First-principles data

LaScSi (I4/mmm), (101) surface, ending in La over Sc and, on the other side, ending in Si over Sc / DFT (r2SCAN) / avg. surface energy γ$_s$: 1.32 J/m^2 / average tensile surface stress (τ$_{11}$ + τ$_{22}$)/2: 1.2 N/m
Na14Mn2O9 (P-3), (10-10) surface, ending in Na2MnO2 over NaO, from the bulk band edges / hybrid DFT (HSE06) / electron affinity: 1.39 eV
(001)-oriented monoclinic Bi$_2$Te$_2$O$_5$(TeO$_3$)$_2$ surface, outermost layer O, subsurface a half-occupied layer of Te$_4$O$_2$ and O / DFT (r2SCAN) / direction-averaged surface stress (tensile positive): 0.3 N/m
Sc2BiSe (R-3m), (0001) surface, ending in half a plane of Se over Sc / DFT (r2SCAN) / direction-averaged surface stress (tensile positive): -0.4 N/m
bixbyite indium oxide (Ia$\bar{3}$), point defect $\mathrm{Be_{In}}$ / hybrid DFT (HSE06) / net magnetic moment of the defect with charge 0: 1 μ_B / net magnetic moment of the defect with charge -1: 0 μ_B
Al$_4$SnSe$_7$ (Pc), point defect $\mathrm{Se_{Sn}}$ / hybrid DFT (HSE06) (remark: further charges may be stable) / E(2+/+) - E$_{VBM}$: 0.38 eV / E$_{CBM}$ - E(2+/+): 2.83 eV / E(+/0) - E$_{VBM}$: 0.61 eV / E$_{CBM}$ - E(+/0): 2.60 eV / E(0/2-) - E$_{VBM}$: 1.51 eV / E$_{CBM}$ - E(0/2-): 1.70 eV
beta-silicon nitride (P6$_3$/m), $\mathrm{C_{Si}}$–$\mathrm{B_{Si}}$ pair / DFT (r2SCAN) (remark: some electrons of B_Si–C_Si(-4) may be the host's own; B_Si–C_Si(-4) may not be converged) / complex binding energy (isolated defects minus complex) for ($\mathrm{B_{Si}}$–$\mathrm{C_{Si}}$) (q = -4) formed from $\mathrm{B_{Si}}$ (q = -1) + $\mathrm{C_{Si}}$ (q = -3): -0.72 eV
HgBeS$_2$ (I$\bar{4}$2d), point defect $\mathrm{Ni_{Hg}}$, at the allowed chemical potentials that minimize its formation energy / r²SCAN with HSE06 band edges (remark: further charges may be stable) / defect formation energy E^f for a mid-gap Fermi level: 0.44 eV